DFT results

## SbAsN₂, atomically thin sheet
GGA-PBE results
electron affinity: 3.02 eV

## MoS₂, atomically thin sheet, in-plane uniaxial ε = -0.8%, ⊥ shortest lattice translation
GGA-PBEsol results
electron affinity: 4.07 eV

## ordered In₀.₅Ga₀.₅S, atomically thin sheet, fixed InGaSe₂ cell
HSE results
electron affinity: 4.73 eV

## InI, atomically thin sheet, +1.6% in-plane biaxial strain
GGA-PBE results
electron affinity: 2.72 eV